crystal & symmetry & system & theory & remark & result \\
\hline
SiC & F-43m & Ga on Si's site at the C core of the 90° Shockley partial, Burgers vector 1/6⟨112⟩, line along ⟨110⟩, glide plane (111), core structure: glide set, with the double-period reconstruction, one defect per 12.3 Å of line & r2SCAN meta-GGA & - & d_NN(Ga) at the dislocation core, q = -1 2.01 Å; Löwdin Q(Ga), core site, charge state -1 0.54 e; core-centre distance of the minimum-energy site, charge -1 3.6 Å; percentage excess in Voronoi volume, in the pristine core, at its preferred site in charge state -1 6.6 % \\
added Ga atom in a-Y2O3 & - & defect charge +3, energetically preferred site of each cell, arithmetic mean over cells & r2SCAN meta-GGA & this method missed its lab check; a learned potential made the glass & nearest-neighbour distance from Ga 1.90 Å \\
InP & F-43m & Ga on In's site at the In core of the 30° Shockley partial, Burgers vector 1/6⟨112⟩, line along ⟨110⟩, glide plane (111), core structure: glide set, with its core atoms paired along the line, one defect per 16.7 Å of line & r2SCAN meta-GGA & - & distance between gallium and its closest atom in the bulk, charge 0 2.40 Å; Löwdin charge of Ga in the bulk, charge state 0 0.15 e; bulk defect relaxation volume (q = 0) -12.1 Å^3 \\